| formula | case | functional | remark | ETS(covered) − ETS(clean), both relative to the gas phase [eV] |
|---|---|---|---|---|
| elementary step H2O* → OH* + H* on C2H5-covered Ru(0001) with 5.9 preadsorbed C2H5 per nm² | surface cell area 1.02 nm² | RPBE//rev-vdW-DF2 | it binds differently on the clean surface | 0.40 |
| transfer of one hydrogen atom from CH3OH* to the surface, leaving CH3O*, on Rh(211) initially covered with 1.7 EtCp groups/nm² | surface cell area 1.78 nm² | r2SCAN+rVV10//rev-vdW-DF2 | the same calculation in rev-vdW-DF2 missed its lab check on clean surfaces' barriers; the slab's lower magnetic state isn't used; the clean surface's cell may differ in width | 0.12 |
| reaction MoO2(acac)2* → MoO(acac)2* + O* on Mo(321) precovered with 5.4 CO per nm² | 1.67 nm² cell, acac: acetylacetonate | r2SCAN+rVV10//rev-vdW-DF2 | the same calculation in rev-vdW-DF2 missed its lab check on clean surfaces' barriers; the surface itself rearranges; the layer rearranges into a higher form than its reference, and a lower one may exist; the clean surface was searched harder than the layer; it binds differently on the clean surface | 2.37 |